Formula  System  Method  Result
homogeneous gas reaction in which Ti(CH3)Cl3 and Zn(C2H5)2 swap ligands to yield Ti(C2H5)Cl3 and Zn(C2H5)(CH3)  -  ωB97X-D3(BJ)  internuclear separation of the reacting Ti–C bond in the first reactant 2.01 Å; Mayer bond index for the Ti-C bond that reacts in the first reactant 1.20; atomic charge of Ti in the first reactant from Hirshfeld population analysis 0.45 e; separation between the Zn and C atoms of the second reactant's reacting bond 1.96 Å; Mayer bond order of the reacting Zn-C bond in the second reactant 0.97; Hirshfeld atomic charge q(Zn) in the second reactant 0.48 e
transition state of the gas-phase protolysis TiCpCl3 + N2H4 → Ti(NH2NH)Cl3 + CpH  S = 0 pathway  ωB97X-D3(BJ)  bond-breaking Ti···C distance 2.61 Å; Ti–C Mayer BO (bond being broken) 0.49; bond-breaking H···N distance 1.38 Å; H–N Mayer BO (bond being broken) 0.33; forming Ti–N bond length 1.99 Å; MBO(Ti···N) for the bond being formed 1.26
homogeneous gas reaction in which Ti(CH3)Cl3 and SiH(CH3)3 swap ligands to yield TiHCl3 and Si(CH3)4  -  ωB97X-D3(BJ)  internuclear separation of the reacting Ti–C bond in the first reactant 2.01 Å; Mayer bond index for the Ti-C bond that reacts in the first reactant 1.20; atomic charge of Ti in the first reactant from Hirshfeld population analysis 0.45 e; separation between the Si and H atoms of the second reactant's reacting bond 1.49 Å; Mayer bond order of the reacting Si-H bond in the second reactant 0.94; Hirshfeld atomic charge q(Si) in the second reactant 0.36 e